When Fm-3m NiSi2(111) on P63mc ZnO(0001)A is calculated with r2SCAN+rVV10 with HSE06 band edges (remark: this method failed a lab check: a barrier's change between two metals on one substrate), the electron barrier height is -0.237 eV and the hole barrier height is 2.76 eV.

When V₃Sn(111) (Pm-3n) on top of BeO(10-10) (P6₃mc) is calculated with r2SCAN+rVV10 with HSE06 band edges (remark: this method failed a lab check: a barrier's change between two metals on one substrate), the electron barrier height is 4.41 eV and the hole barrier height is 5.19 eV.

When Nb₂B₃(010) (Cmcm) on top of KLaO₂(0001) (R-3m) is calculated with r2SCAN+rVV10 with HSE06 band edges (remark: this method failed a lab check: a barrier's change between two metals on one substrate), the electron barrier height is 4.42 eV and the hole barrier height is 0.706 eV.

We ran r2SCAN+rVV10 with HSE06 band edges on LaBi(100) (Fm-3m) on top of KBr(100) (Fm-3m), fit 2 (remark: this method failed a lab check: a barrier's change between two metals on one substrate) and found that its electron barrier height is 2.01 eV and its hole barrier height is 3.50 eV.

When CdSe(000-1) with a TaN overlayer is calculated with r2SCAN with HSE06 band edges (remark: this method failed a lab check: a barrier's change between two contacts on one III–V crystal; this method failed a lab check: a barrier's change between two nitrides or other such compounds on Si or Ge), the electron barrier height is -0.111 eV and the hole barrier height is 1.53 eV.

We ran r2SCAN with HSE06 band edges on TiC on BeTe(110) (remark: this method failed a lab check: a barrier's change between two contacts on one III–V crystal; this method failed a lab check: a barrier's change between two nitrides or other such compounds on Si or Ge) and found that its electron barrier height is 1.25 eV and its hole barrier height is 1.16 eV.

When CdSe(10-10) with a Hf overlayer is calculated with r2SCAN with HSE06 band edges (remark: this method failed a lab check: a barrier's change between two contacts on one III–V crystal; this method failed a lab check: a barrier's change between two nitrides or other such compounds on Si or Ge), the electron barrier height is 0.0826 eV and the hole barrier height is 1.33 eV.

We ran r2SCAN+rVV10 with HSE06 band edges on PdCu₃(111) (Pm-3m) on top of B₆O(10-11) (R-3m) (remark: this method failed a lab check: a barrier's change between two metals on one substrate) and found that its electron barrier height is 1.75 eV and its hole barrier height is 1.06 eV.

We ran r2SCAN with HSE06 band edges on Si(110) with a CaSi overlayer and found that its electron barrier height is 0.532 eV and its hole barrier height is 0.587 eV.

We ran r2SCAN+rVV10 with HSE06 band edges on Na(110) (Im-3m) on top of Ar(110) (Fm-3m) (remark: this method failed a lab check: a barrier's change between two metals on one substrate) and found that its electron barrier height is 2.21 eV and its hole barrier height is 8.20 eV.

We ran r2SCAN with HSE06 band edges on InAs(110) with a V₃Si overlayer (remark: this method failed a lab check: a barrier's change between two contacts on one III–V crystal; this method failed a lab check: a barrier's change between two nitrides or other such compounds on Si or Ge) and found that its electron barrier height is -0.264 eV and its hole barrier height is 0.513 eV.

We ran r2SCAN+rVV10 with HSE06 band edges on VN(100) (Fm-3m) on top of ZnSe(110) (F-43m), fit 2 (remark: this method failed a lab check: a barrier's change between two metals on one substrate) and found that its electron barrier height is 0.761 eV and its hole barrier height is 1.58 eV.